Simulation summary

We ran r2SCAN+rVV10 on a perovskite cell of 4 SrTiO3 units with co-substitution of 1 Ti by Al and 1 O by F (stress-free P4 cell, most stable ordering found, pseudocubic frame with a ≤ b ≤ c) (remark: this method missed its lab check; the cell is polar, so this may be a frozen ferroelectric's response; omits the quantum motion that keeps real SrTiO3 non-polar) and found that its soft-mode frequency along the a axis is 108 cm⁻¹, its frequency of the soft mode polarized along b is 108 cm⁻¹, its soft-mode frequency (E ∥ c) is 81 cm⁻¹, its soft-mode dielectric strength normalised to the sum over all polar phonons (E ∥ a) is 0.46, its b-axis soft-mode contribution normalized to the b-axis ionic dielectric constant is 0.46 and its soft-mode fraction of the ionic dielectric tensor component ε_ion,cc is 0.19.
We ran LDA on the 12-formula-unit anatase TiO2 cell containing 2 Al_Ti and 1 oxygen vacancy (V_O) (lowest-energy arrangement identified, zero stress, space group C2/m, ideal anatase cell setting with a ≤ b) (remark: the same calculation in r2SCAN+rVV10 missed its lab check) and found that its soft-mode frequency along the a axis is 172 cm⁻¹, its frequency of the soft mode polarized along b is 128 cm⁻¹, its soft-mode frequency (E ∥ c) is 383 cm⁻¹, its soft-mode dielectric strength normalised to the sum over all polar phonons (E ∥ a) is 0.13, its b-axis soft-mode contribution normalized to the b-axis ionic dielectric constant is 0.19 and its soft-mode fraction of the ionic dielectric tensor component ε_ion,cc is 0.47.
When a superlattice of alternating rutile TiO2 and HfO2 layers in the (001) orientation (3 and 1 cation planes in turn, stress-free, space group Imma, the ideal rutile cell's axes a ≤ b) is calculated with r2SCAN+rVV10 (remark: this method missed its lab check; undoped rutile TiO2 comes out much too soft), the soft-mode frequency along the a axis is 173 cm⁻¹, the frequency of the soft mode polarized along b is 173 cm⁻¹, the soft-mode frequency (E ∥ c) is 59 cm⁻¹, the soft-mode dielectric strength normalised to the sum over all polar phonons (E ∥ a) is 0.69, the b-axis soft-mode contribution normalized to the b-axis ionic dielectric constant is 0.69 and the soft-mode fraction of the ionic dielectric tensor component ε_ion,cc is 0.68.
We ran LDA on a (111) SrTiO3/CaTiO3 perovskite SL (3/1 periodicity in cation planes, stress-free cell, space group P1, pseudocubic frame with a ≤ b ≤ c) (remark: the same calculation in r2SCAN+rVV10 missed its lab check; functionals disagree on how polar it is; the cell is polar, so this may be a frozen ferroelectric's response; its symmetry isn't settled; omits the quantum motion that keeps real SrTiO3 non-polar) and found that its soft-mode frequency along the a axis is 74 cm⁻¹, its frequency of the soft mode polarized along b is 84 cm⁻¹, its soft-mode frequency (E ∥ c) is 84 cm⁻¹, its soft-mode dielectric strength normalised to the sum over all polar phonons (E ∥ a) is 0.37, its b-axis soft-mode contribution normalized to the b-axis ionic dielectric constant is 0.19 and its soft-mode fraction of the ionic dielectric tensor component ε_ion,cc is 0.16.